Tl4V2O7 in P-3m1, uniaxial [1-100] strain of +2% / PET-MAD-S 1.6 (machine-learned potential) / energy relative to the unstrained cell: 0.744 meV/atom / uniaxial stress, positive in tension: 0.603 GPa